Simulation summary

Calculations on a-InGaZnO4 with interstitial H (mean across sites) with DFT-r2SCAN (remark: a learned potential made the glass; not checked against measurements; the RPA puts such levels lower in energy; some of its traps are shallow in r2SCAN, and may ionise in a larger cell) yield a (−1/+1) level's depth below the conduction band minimum of -0.88 eV and an EC − ε(+1/-1) after any downhill hop in each charge state of -0.89 eV.
Calculations on Zn on Ga's site next to interstitial H in wurtzite GaN [P63mc] (charge 0, C3v symmetry, local vibrational mode: the 3rd highest of 3, mostly of atoms other than the defect's H, in a phonon gap) with HSE06 at r²SCAN's lattice (remark: its lab check passed, but had no case like this) yield a wave number within the harmonic approximation of 504 cm-1.
Calculations on W_i in monoclinic ordered In0.125Al0.875N [Cm, No. 8] (ordered structure, atoms exchanged with the bulk elements) with DFT-HSE06 (remark: a lower state may be missing; a hybrid suits this metal reservoir poorly; not checked against measurements) yield a ΔHf (EF = E_VBM + Eg/2) of 8.19 eV, a most stable charge state with the Fermi level at midgap of 2 e, a formation energy at the VBM for charge state +5 of 0.30 eV, a formation energy at the VBM for charge state +4 of 0.36 eV, a formation energy at the VBM for charge state +3 of 1.56 eV and a formation energy at the VBM for charge state +2 of 3.64 eV.
Calculations on the etch step (*Si)2(*SiF)SiF + CF2(g) → (*Si)2SiF-CF2-*SiF (CF2 inserting into the Si-Si dimer bond) on F-Si(100) surface (2×1, 1 F on each dimer atom) (1.18 nm² slab model) with transition-state theory on rev-vdW-DF2//r²SCAN+rVV10 (remark: r2SCAN+rVV10 missed its lab check on barriers; a barrierless path may exist) yield a log10(r/s⁻¹) for barrier crossing per vacant site from the gas at 1 Torr and 25 °C of 1.9, a log10(r/s⁻¹) for barrier crossing per vacant site from the gas at 1 Torr and 250 °C of 1.8, a log10(r/s⁻¹) for barrier crossing per vacant site from the gas at 1 Torr and 600 °C of 2.0, a log base 10 of the per-second reaction rate constant of the adsorbed species at 25 °C of 9.0, a log base 10 of the per-second reaction rate constant of the adsorbed species at 250 °C of 10.4 and a log base 10 of the per-second reaction rate constant of the adsorbed species at 600 °C of 11.2.
With ωB97M-V//PBE0-D3(BJ) in PySCF, we obtain for the gas-phase reaction GeCl3(NEtMe) → GeHCl3 + MeN=CHMe (remark: not checked against measurements) a ΔH^‡(298 K), single step of 268.3 kJ mol⁻¹.
With RPBE//rev-vdW-DF2, we obtain for Mo((CH3)3CN)(N(CH3)2) adsorbed on Mo(110) (remark: the same calculation in rev-vdW-DF2 missed its lab check) an energy of formation from Mo(s), CH4(g), NH3(g) and H2(g) of 5.71 eV.
Calculations on a rutile TiO2/HfO2 (110) superlattice (stress-free Pm phase, 1/3 periodicity in cation planes) with r²SCAN+rVV10 (remark: not checked against measurements) yield an effective coordination number (ECoN) of Hf of 6, a maximum displacement of hafnium atoms from their ideal sites of 0.08 Å and a maximum displacement of oxygen atoms from their ideal sites of 0.12 Å.
Calculations on Au diffusing by the vacancy mechanism in hexagonal Ti5Si3 (pentatitanium trisilicide) [P63/mcm, No. 193] (substitutional on the Ti site, paired with V_Ti) with PBEsol on r²SCAN geometries (remark: the same calculation in r2SCAN missed its lab check) yield an activation energy of diffusion at a fixed vacancy concentration of 2.47 eV.
With HSE06 on r²SCAN+rVV10 geometries, we obtain for a rutile TiO2/SiO2 (110) superlattice (3 and 1 cation planes in turn, stress-free, space group Pmma) (remark: not checked against measurements; functionals give different space groups) a calculated E_gap of 2.9 eV.
Calculations on an In atom (bonded to 6 O; 3.56 Å from the defect) at an O vacancy holding two H (charge 0; as two H on metals; the missing O was bonded to 1 In and 3 Zn; nearest metals Zn at 1.9 Å, Zn at 1.9 Å, In at 2.1 Å, Zn at 2.2 Å and In at 3.6 Å) in amorphous In-Ga-Zn-O (In:Ga:Zn = 5:1:6) with HSE06 on r²SCAN geometries (remark: such values missed their lab check, which had only other elements; a learned potential made the glass; the sign means little, as η is near 1) yield a ¹¹⁵In quadrupole coupling C_Q (eQV_zz/h) of 177 MHz.
With DFT-r2SCAN, we obtain for the V_C–O complex in hexagonal titanium aluminum carbide (Ti2AlC) [P63/mmc, No. 194] (O in 6-fold Ti coordination) a closest O-Ti contact of 2.11 Å and an off-centre distance of oxygen from the closest ideal carbon site (vacated) of 0.00 Å.
Calculations on CdHfO3 ilmenite (no external stress) with DFT-PBEsol (remark: not checked against measurements; the ilmenite-type cell's phonons weren't tested) yield an E_rel (perovskite reference) of 22.6 meV per formula unit.